| crystal | space group | system | method | remark | result | lab value |
|---|---|---|---|---|---|---|
| rock-salt BrNa | - | (001) in-plane biaxial strain of +4.5% | PW91 | - | total energy per atom referenced to zero strain 11.03 meV atom⁻¹; average in-plane stress (tensile positive) 1.479 GPa | - |
| CKO2 | Pbam | shear strain of +3% between the [010] and [001] directions | revPBE | - | total energy per atom referenced to zero strain 0.082 meV atom⁻¹; τ 0.059 GPa | - |
| As2Ge2Te5 | P-3m1 | (0001) in-plane biaxial strain of -2% | LDA | - | mean atomic volume 25.6 A^3/atom | - |
| 3C-SiC | F-43m | +2.4% uniaxial strain along [001], other dimensions held | LDA | - | mean distance to the closest neighbouring atom 1.889 Å; shortest bond length from Si to its first coordination sphere 1.889 Å; maximum distance from Si to its first-shell neighbors 1.889 Å | - |
| Ag2BaSe2 | P-3m1 | - | SevenNet-0 (machine-learned potential) | - | E_f -0.91 eV atom⁻¹ | - |
| BrCu | P6_3mc | in the CuCl lattice | PBE | - | calculated energy gap 0.75 eV | unstrained BrCu (F-43m): band gap 2.94 eV (298 K) |
| ordered Ge0.125Si0.875 | P-43m | (001) in-plane biaxial strain of -2.4% | PET-MAD-S 1.6 (machine-learned potential) | - | mean atomic volume 19.9 A^3/atom | - |
| ordered In0.5Ga0.5Se | - | 2D sheet | LDA | - | calculated energy gap 1.69 eV | - |
| In6Se7 | P2_1/m | - | PET-OMAD-S (machine-learned potential) | without LO-TO splitting | highest-frequency Γ mode without LO–TO splitting 213 cm^-1 | - |
| TaIrSi2 | Pmn21 | +3% biaxial strain in the (001) plane | PBE | - | mean atomic volume 15.0 A^3/atom | - |
| ordered WS1.5Se0.5 | P3m1 | - | PBE+D3(BJ) | - | calculated energy gap 0.81 eV | - |
| YIn3 | Fm-3m | at 3 GPa | optB88-vdW | - | N(E) within ~0.2 eV of E_F 0.701 states/eV per atom; mean Fermi speed 7.003 10⁵ m/s | - |